Calculated properties

[ωB97M-V/SMD//B3LYP-D4] the aqueous oxidation of the Si-H bond of SiH-H on an edge of a ten-atom cage cut from silicon and capped with H, as on a (100) face (a cluster model of silicon) by ClO⁻, 3 further explicit waters, etchant at 1 mol/L, multistep oxidation (remark: this method missed its lab check; the change with temperature is unreliable; only the oxidant's O transfer was searched, and its Cl transfer may be much faster): activation free energy at 80 °C (largest rise from the reactants or any earlier minimum) = 105.2 kJ mol⁻¹, log10 of the Eyring rate constant per bond (s⁻¹) at 80 °C and 1 M etchant = -2.7
[ωB97M-V/SMD//B3LYP-D4] the aqueous cleavage of the Si-N bond of Si(OH)3-NHSi(NH2)3 (a cluster model of silicon nitride) by OH⁻, 3 further explicit waters, etchant at 1 mol/L, associative path (remark: this method missed its lab check; the change with temperature is unreliable; ωB97M-V's Si-N barriers are far below those from measured etch rates): activation free energy at 80 °C (largest rise from the reactants or any earlier minimum) = 67.3 kJ mol⁻¹, log10 of the Eyring rate constant per bond (s⁻¹) at 80 °C and 1 M etchant = 2.9
[ωB97M-V/SMD//B3LYP-D4] the aqueous cleavage of the Si-O bond of Si(OH)F2-OSiH3 (a cluster model of SiO2) by acid hydrolysis with H3O⁺, no further explicit waters, etchant at 1 mol/L, associative path (remark: this method missed its lab check; the change with temperature is unreliable; with so few waters the barrier may be far off): activation free energy at 80 °C (largest rise from the reactants or any earlier minimum) = 101.8 kJ mol⁻¹, log10 of the Eyring rate constant per bond (s⁻¹) at 80 °C and 1 M etchant = -2.2, activation free energy at 160 °C (largest rise from the reactants or any earlier minimum) = 111.9 kJ mol⁻¹, log10 of the Eyring rate constant per bond (s⁻¹) at 160 °C and 1 M etchant = -0.5
[ωB97M-V/SMD//B3LYP-D4] the aqueous cleavage of the Si-Si bond of SiH(OSiH3)(SiH3)-SiH3 (a cluster model of silicon's native oxide) by HF2⁻, 3 further explicit waters, etchant at 1 mol/L, associative path (remark: this method missed its lab check; the change with temperature is unreliable): activation free energy at 80 °C (largest rise from the reactants or any earlier minimum) = 78.6 kJ mol⁻¹, log10 of the Eyring rate constant per bond (s⁻¹) at 80 °C and 1 M etchant = 1.2
[ωB97M-V/SMD//B3LYP-D4] HF2⁻-induced Si-H bond rupture in the SiH(GeH3)2-H cluster of SiGe, with NH4⁺, in water, 3 additional explicit water molecules, 1 M preassociated etchant, associative pathway (remark: this method missed its lab check; the change with temperature is unreliable): activation free energy at 80 °C (largest rise from the reactants or any earlier minimum) = 92.6 kJ mol⁻¹, per-bond log10 TST rate (rate in s⁻¹) for 1 M preassociated etchant at T = 80 °C = -0.8
[ωB97M-V/SMD//B3LYP-D4] acidic hydrolytic scission of Ge-H in the SiGe cluster model GeH2(SiH3)-H by H3O⁺ in water, 3 extra explicit H2O, [etchant] = 1 M, direct route, no adduct (remark: this method missed its lab check; the change with temperature is unreliable; ωB97M-V's barriers for Ge and SiGe are far above those from measured etch rates): activation free energy at 80 °C (largest rise from the reactants or any earlier minimum) = 157.3 kJ mol⁻¹, log10 of the Eyring rate constant per bond (s⁻¹) at 80 °C and 1 M etchant = -10.4, activation free energy at 160 °C (largest rise from the reactants or any earlier minimum) = 170.8 kJ mol⁻¹, log10 of the Eyring rate constant per bond (s⁻¹) at 160 °C and 1 M etchant = -7.6
[ωB97M-V/SMD//B3LYP-D4] aqueous Si-N scission with HF2⁻ as the etching species (SiF3-NHBH2 cluster for SiBN), with 3 extra explicit water molecules and 1 M etchant, via an associative route (remark: this method missed its lab check; the change with temperature is unreliable; ωB97M-V's Si-N barriers are far below those from measured etch rates): activation free energy at 80 °C (largest rise from the reactants or any earlier minimum) = 49.0 kJ mol⁻¹, log10 of the Eyring rate constant per bond (s⁻¹) at 80 °C and 1 M etchant = 5.6
[ωB97M-V/SMD//B3LYP-D4] Si(OH)3–CH3 + HF2⁻(aq) (Si–C cleavage, low-k SiCOH cluster model), A-type (associative) path, +1 explicit H2O, 1 M etchant (remark: this method missed its lab check; the change with temperature is unreliable; B3LYP-D4 and ωB97M-V disagree, so the saddle may be misplaced; with so few waters the barrier may be far off): activation free energy at 80 °C (largest rise from the reactants or any earlier minimum) = 157.0 kJ mol⁻¹, log10 of the Eyring rate constant per bond (s⁻¹) at 80 °C and 1 M etchant = -10.4
[ωB97M-V/SMD//B3LYP-D4] hydrolysis of In(OH)2(H2O)–OIn(OH)2(H2O) (a cluster mimicking In2O3) at the In–O bond promoted by NH3(aq), hydrolysis in 1 M etchant with 3 extra explicit solvent waters (remark: this method missed its lab check; the change with temperature is unreliable; rough, as its top isn't a saddle; the metal has fewer neighbors than in many solids, so may react far more easily than its film; the metal may hold too few waters; ωB97M-V's barriers on metals are below measured ones; forms with a further bridge, which can be much lower, were left out): activation free energy at 80 °C (largest rise from the reactants or any earlier minimum) = 35.8 kJ mol⁻¹, log10 of the Eyring rate constant per bond (s⁻¹) at 80 °C and 1 M etchant = 7.6
[ωB97M-V/SMD//B3LYP-D4] aqueous cleavage of the Si-H bond of SiH2(NH2)-H (a cluster model of hydrogen-rich nitride or polysilazane) by F⁻, with 3 extra explicit water molecules and 1 M etchant, via an associative route (remark: this method missed its lab check; the change with temperature is unreliable): activation free energy at 80 °C (largest rise from the reactants or any earlier minimum) = 75.4 kJ mol⁻¹, log10 of the Eyring rate constant per bond (s⁻¹) at 80 °C and 1 M etchant = 1.7
[ωB97M-V/SMD//B3LYP-D4] aqueous cleavage of the Si-O bond of Si(CH=CH2)(CH3)2-OSiH3 (a cluster model of a silylated oxide or low-k film) by water, +3 explicit H2O, pure H2O, direct, no adduct (remark: this method missed its lab check; the change with temperature is unreliable): activation free energy at 80 °C (largest rise from the reactants or any earlier minimum) = 147.8 kJ mol⁻¹, log10(k_Eyring/s⁻¹) per bond at 80 °C in pure water = -9.0, activation free energy at 160 °C (largest rise from the reactants or any earlier minimum) = 163.1 kJ mol⁻¹, log10(k_Eyring/s⁻¹) per bond at 160 °C in pure water = -6.7
[ωB97M-V/SMD//B3LYP-D4] the aqueous cleavage of the Ge-H bond of Ge(GeH3)(SiH3)2-H (a cluster model of SiGe) by HF2⁻, 3 further explicit waters, etchant at 1 mol/L, direct path with no adduct (remark: this method missed its lab check; the change with temperature is unreliable; ωB97M-V's barriers for Ge and SiGe are far above those from measured etch rates): activation free energy at 80 °C (largest rise from the reactants or any earlier minimum) = 146.7 kJ mol⁻¹, log10 of the Eyring rate constant per bond (s⁻¹) at 80 °C and 1 M etchant = -8.8
[ωB97M-V/SMD//B3LYP-D4] the aqueous cleavage of the Si-O bond of Si(OSiH3)(OH)2-OSiH3 (a cluster model of SiO2) by OH⁻, 1 further explicit water, etchant at 1 mol/L, associative path (remark: this method missed its lab check; the change with temperature is unreliable; with so few waters the barrier may be far off): activation free energy at 80 °C (largest rise from the reactants or any earlier minimum) = 52.9 kJ mol⁻¹, log10 of the Eyring rate constant per bond (s⁻¹) at 80 °C and 1 M etchant = 5.0
[ωB97M-V/SMD//B3LYP-D4] the aqueous oxidation of the Si-P bond of Si(OH)3-PH2 (a cluster model of phosphorus-doped silicon) by HO2⁻, 3 further explicit waters, etchant at 1 mol/L, multistep oxidation (remark: this method missed its lab check; the change with temperature is unreliable): activation free energy at 80 °C (largest rise from the reactants or any earlier minimum) = 51.0 kJ mol⁻¹, log10 of the Eyring rate constant per bond (s⁻¹) at 80 °C and 1 M etchant = 5.3
[ωB97M-V/SMD//B3LYP-D4] aqueous cleavage of the Ti-N bond of Ti(OH)3-NHTi(OH)3 (a cluster model of the oxidised surface of a nitride of Ti) by NH2OH (by its O), 3 additional explicit water molecules, 1 M etchant, pathway in which the metal first binds the incoming group (remark: this method missed its lab check; the change with temperature is unreliable; rough, as its top isn't a saddle; the metal has fewer neighbors than in many solids, so may react far more easily than its film; the metal may hold too few waters; ωB97M-V's barriers on metals are below measured ones; forms with a further bridge, which can be much lower, were left out): activation free energy at 80 °C (largest rise from the reactants or any earlier minimum) = 19.1 kJ mol⁻¹, log10 of the Eyring rate constant per bond (s⁻¹) at 80 °C and 1 M etchant = 10.0
[ωB97M-V/SMD//B3LYP-D4] the aqueous cleavage of the Si-N bond of Si(OH)3-N(CH3)SiH3 (a cluster model of SiCN) by H3PO4, 3 further explicit waters, etchant at 1 mol/L, associative path (remark: this method missed its lab check; the change with temperature is unreliable; ωB97M-V's Si-N barriers are far below those from measured etch rates): activation free energy at 80 °C (largest rise from the reactants or any earlier minimum) = 44.0 kJ mol⁻¹, log10 of the Eyring rate constant per bond (s⁻¹) at 80 °C and 1 M etchant = 6.4, activation free energy at 160 °C (largest rise from the reactants or any earlier minimum) = 62.2 kJ mol⁻¹, log10 of the Eyring rate constant per bond (s⁻¹) at 160 °C and 1 M etchant = 5.5